Compound  Symmetry  Case  Functional  Remark  Result  observed
double perovskite Cs2CuBiCl6  #225  -  DFT-r2SCAN  -  average volume per atom 28.9 Å3/atom  -
ordered InGaS0.5Se2.5  #164  -  HSE06+D3(BJ)  doubtful  calculated E_gap 0.40 eV  -
BeCdGe2As4  #121  -  PET-MAD-S 1.6 (machine-learned potential)  -  B_0 65 GPa  -
C30H20OTe  #2  -  r2SCAN+D3(BJ)  -  lowest zone-center optical phonon frequency (negative if imaginary) 32.26 1/cm  -
In2BSbAs2  #44  +1% uniaxial deformation along [100], cell otherwise fixed  DFT-HSE06  -  calculated E_gap 0.00 eV  -
antiperovskite Ca3SnO  Pm-3m  -  DFT (LDA)  -  formation energy per atom -1.88 eV atom⁻¹  -
MgZnPb  #194  -  DFT-HSE06  -  electronic DOS in a window of about ±0.2 eV centered on the Fermi energy 0.424 states/eV per atom  -
ordered In0.6Al0.4Sb0.6P0.4  #12  -  DFT-PBEsol  -  avg. NN distance at the Al site (6 neighbors) 2.758 Å  -
Rb3TcO4  #121  +2% uniaxial deformation along [100], cell otherwise fixed  DFT-PBEsol  -  calculated E_gap 0.88 eV  -
ordered Hf0.5Ti0.5NiSi  #160  -1.5% isotropic strain within the (0001) plane  DFT-HSE06  -  (0001) out-of-plane strain 0.996 %  -
stannite Cu2ZnSiTe4  I-42m  +1.6% biaxial strain in the (001) plane  DFT-r2SCAN  -  calculated E_gap 0.47 eV  unstrained Cu2ZnSiTe4 (stannite, I-42m): band gap 1.47 eV (300 K, direct)
GeSi6C  #38  uniaxial strain ∥ [001]: -0.75%  MVS  -  electronic DOS in a window of about ±0.2 eV centered on the Fermi energy 0.056 states/eV per atom  -
ScAl2N3  #38  -  HLE16  -  electron band mass 0.91 m_e  -
MoCo3Si4  R3  +1.5% biaxial strain in the (10-10) plane  MACE-MPA-0 (machine-learned potential)  -  average volume per atom 12.0 Å3/atom  -
MoTaSe4  C2/m  -  rev-vdW-DF2  -  formation energy per atom -0.62 eV atom⁻¹  -
Ti2Sn3S4Se6  #156  -  SG4  doubtful: it includes the strain energy of another functional's geometry  formation energy per atom -0.67 eV atom⁻¹  -
BaZnInGa2  #44  -  DFT-HSE06  without LO-TO splitting  highest optical phonon frequency at Γ 184 1/cm  -
Ti5ZnPb2  #139  same cell size and shape as Ti5ZnGa2  DFT-r2SCAN  -  average nearest-neighbor distance ⟨d_NN⟩ 2.724 Å; avg. NN distance at the Pb site (12 neighbors) 2.903 Å  -
ordered CuIn0.5Ga0.5O2  #187  -  r2SCAN+D3(BJ)-ATM  -  average volume per atom 12.2 Å3/atom  -
HfSbS4  #12  -  vdW-DF2  -  average volume per atom 25.7 Å3/atom  -
C2N2S3  #62  -  HSE12s  -  calculated minimum direct energy gap 4.017 eV  -
BAl2N2As  #156  -  DFT-r2SCAN  -  average volume per atom 11.7 Å3/atom  -
HfCd  P4/nmm  -  DFT (LDA)  -  calculated E_gap 0.00 eV  -
NaSnBr3  #1  Cm chemical order, 57% hetero-pairs  PET-MAD-S 1.6 (machine-learned potential)  doubtful: it includes the strain energy of another functional's geometry  energy relative to the Cmc21 ordering 2.048 meV/atom  -